Relaxed structures from a DFT study of atomic N adsorbed on bare WC(0001), ending in W

They can include metastable forms and reference structures, such as a clean host or a free molecule. Learned potentials proposed many of the starting structures, and made any amorphous part.

A slab (C36NW48), relaxed in rev-vdW-DF2 with the first 36 atoms held:
85
Lattice="10.1008 0 0 -5.0504 8.7475 0 0 0 25.075" pbc="T T F"
W 0 0 5.015
W 5.05 0 5.015
W 2.526 1.458 5.015
W 7.576 1.458 5.015
W 0 2.916 5.015
W 5.05 2.916 5.015
W -2.526 4.374 5.015
W 2.526 4.374 5.015
W 0 5.831 5.015
W 5.05 5.831 5.015
W -2.526 7.29 5.015
W 2.526 7.29 5.015
C 1.684 0 6.435
C 6.734 0 6.435
C -0.842 1.458 6.435
C 4.209 1.458 6.435
C 1.684 2.916 6.435
C 6.734 2.916 6.435
C -0.841 4.374 6.435
C 4.209 4.374 6.435
C -3.367 5.831 6.435
C 1.684 5.831 6.435
C -0.842 7.29 6.435
C 4.209 7.29 6.435
W 0 0 7.856
W 5.05 0 7.856
W 2.526 1.458 7.856
W 7.576 1.458 7.856
W 0 2.916 7.856
W 5.05 2.916 7.856
W -2.526 4.374 7.856
W 2.526 4.374 7.856
W 0 5.831 7.856
W 5.05 5.831 7.856
W -2.526 7.29 7.856
W 2.526 7.29 7.856
C 1.684 0.001 9.278
C 6.734 0.001 9.278
C -0.842 1.458 9.279
C 4.21 1.459 9.281
C 1.685 2.917 9.278
C 6.734 2.917 9.278
C -0.842 4.375 9.278
C 4.209 4.374 9.281
C -3.367 5.833 9.281
C 1.684 5.83 9.281
C -0.841 7.29 9.281
C 4.209 7.29 9.278
W 5.054 -0.001 10.704
W 2.525 1.458 10.708
W 7.571 1.458 10.702
W 0.003 2.921 10.702
W 5.054 2.917 10.704
W -2.526 4.374 10.708
W 2.524 4.37 10.704
W -0.003 5.829 10.704
W 5.048 5.835 10.704
W -2.526 7.294 10.704
W 2.525 7.289 10.706
W -5.049 8.744 10.702
C 1.676 0.004 12.141
C 6.74 -0.001 12.135
C 4.219 1.457 12.139
C 9.258 1.457 12.107
C 1.679 2.908 12.136
C 6.741 2.913 12.14
C -0.847 4.368 12.136
C 4.208 4.373 12.142
C 1.679 5.824 12.141
C 6.727 5.84 12.139
C -0.843 7.289 12.142
C 4.205 7.295 12.136
W 10.085 0.019 13.537
W 2.572 1.458 13.498
W 7.6 1.454 13.537
W -0.013 2.894 13.536
W 5.062 2.922 13.499
W -2.549 4.415 13.498
W 2.522 4.359 13.5
W -0.013 5.821 13.5
W 5.04 5.84 13.499
W -2.526 7.303 13.5
W 2.506 7.256 13.495
W 0.013 8.742 13.498
N -0.834 1.472 14.684

A slab (C36NW48), relaxed in vdW-DF2 with the first 36 atoms held:
85
Lattice="10.3133 0 0 -5.1566 8.9315 0 0 0 25.6025" pbc="T T F"
W 0 0 5.12
W 5.156 0 5.12
W 2.579 1.489 5.12
W 7.735 1.489 5.12
W 0 2.977 5.12
W 5.156 2.977 5.12
W -2.579 4.466 5.12
W 2.579 4.466 5.12
W 0 5.954 5.12
W 5.156 5.954 5.12
W -2.579 7.443 5.12
W 2.579 7.443 5.12
C 1.719 0 6.571
C 6.876 0 6.571
C -0.859 1.489 6.571
C 4.297 1.489 6.571
C 1.719 2.977 6.571
C 6.876 2.977 6.571
C -0.859 4.466 6.571
C 4.297 4.466 6.571
C -3.438 5.954 6.571
C 1.72 5.954 6.571
C -0.859 7.443 6.571
C 4.297 7.443 6.571
W 0 0 8.022
W 5.156 0 8.022
W 2.579 1.489 8.022
W 7.735 1.489 8.022
W 0 2.977 8.022
W 5.156 2.977 8.022
W -2.579 4.466 8.022
W 2.579 4.466 8.022
W 0 5.954 8.022
W 5.156 5.954 8.022
W -2.579 7.443 8.022
W 2.579 7.443 8.022
C 1.719 0.001 9.47
C 6.876 0.001 9.47
C -0.859 1.489 9.47
C 4.298 1.49 9.473
C 1.72 2.978 9.47
C 6.876 2.978 9.47
C -0.859 4.466 9.47
C 4.297 4.466 9.473
C -3.438 5.955 9.473
C 1.719 5.954 9.473
C -0.859 7.444 9.473
C 4.297 7.443 9.47
W 5.16 -0.001 10.923
W 2.577 1.489 10.928
W 7.73 1.489 10.923
W 0.003 2.983 10.923
W 5.16 2.979 10.924
W -2.578 4.465 10.928
W 2.578 4.462 10.924
W -0.003 5.952 10.924
W 5.154 5.957 10.923
W -2.579 7.447 10.924
W 2.579 7.443 10.927
W -5.155 8.927 10.923
C 9.453 1.487 12.35
C 1.711 0.002 12.388
C 6.881 0.001 12.382
C 4.308 1.488 12.385
C 1.714 2.972 12.383
C 6.881 2.973 12.387
C -0.863 4.46 12.383
C 4.296 4.465 12.389
C 1.714 5.946 12.388
C 6.869 5.963 12.385
C -0.861 7.442 12.389
C 4.296 7.448 12.383
W 10.298 0.019 13.816
W 2.632 1.489 13.774
W 7.76 1.485 13.816
W -0.013 2.955 13.816
W 5.17 2.984 13.775
W 2.575 4.449 13.776
W -2.606 4.513 13.774
W -0.014 5.943 13.776
W 5.145 5.963 13.775
W 2.555 7.404 13.771
W -2.579 7.458 13.776
W 0.014 8.926 13.774
N -0.851 1.503 14.976

A slab (C36NW48), relaxed in RPBE with the first 36 atoms held:
85
Lattice="10.1612 0 0 -5.0806 8.7998 0 0 0 25.225" pbc="T T F"
W 0 0 5.045
W 5.08 0 5.045
W 2.541 1.467 5.045
W 7.621 1.467 5.045
W 0 2.933 5.045
W 5.08 2.933 5.045
W -2.541 4.4 5.045
W 2.541 4.4 5.045
W 0 5.866 5.045
W 5.08 5.866 5.045
W -2.541 7.333 5.045
W 2.541 7.333 5.045
C 1.694 0 6.474
C 6.774 0 6.474
C -0.847 1.467 6.474
C 4.234 1.467 6.474
C 1.694 2.933 6.474
C 6.774 2.933 6.474
C -0.847 4.4 6.474
C 4.234 4.4 6.474
C -3.387 5.866 6.474
C 1.694 5.866 6.474
C -0.847 7.333 6.474
C 4.234 7.333 6.474
W 0 0 7.904
W 5.08 0 7.904
W 2.541 1.467 7.904
W 7.621 1.467 7.904
W 0 2.933 7.904
W 5.08 2.933 7.904
W -2.541 4.4 7.904
W 2.541 4.4 7.904
W 0 5.866 7.904
W 5.08 5.866 7.904
W -2.541 7.333 7.904
W 2.541 7.333 7.904
C 1.694 0.001 9.333
C 6.774 0.001 9.332
C -0.847 1.467 9.334
C 4.235 1.468 9.335
C 1.695 2.934 9.333
C 6.774 2.934 9.333
C -0.847 4.401 9.333
C 4.234 4.4 9.336
C -3.387 5.868 9.335
C 1.694 5.865 9.335
C -0.847 7.334 9.336
C 4.234 7.334 9.332
W 5.084 -0.001 10.766
W 2.54 1.467 10.77
W 7.616 1.467 10.765
W 0.003 2.938 10.765
W 5.085 2.935 10.766
W -2.541 4.4 10.77
W 2.539 4.396 10.766
W -0.003 5.864 10.766
W 5.078 5.87 10.766
W -2.541 7.338 10.766
W 2.54 7.332 10.768
W -5.079 8.796 10.765
C 1.687 0.004 12.212
C 6.781 -0.001 12.206
C 4.244 1.466 12.21
C 9.314 1.465 12.177
C 1.69 2.926 12.207
C 6.781 2.931 12.211
C -0.852 4.394 12.207
C 4.233 4.399 12.213
C 1.689 5.859 12.212
C 6.767 5.875 12.21
C -0.848 7.332 12.213
C 4.23 7.338 12.207
W 10.145 0.021 13.615
W 2.587 1.467 13.573
W 7.648 1.463 13.615
W -0.014 2.91 13.613
W 5.092 2.939 13.574
W -2.564 4.441 13.573
W 2.537 4.385 13.576
W -0.013 5.857 13.576
W 5.07 5.875 13.575
W -2.541 7.346 13.575
W 2.52 7.299 13.57
W 0.013 8.795 13.573
N -0.838 1.481 14.774
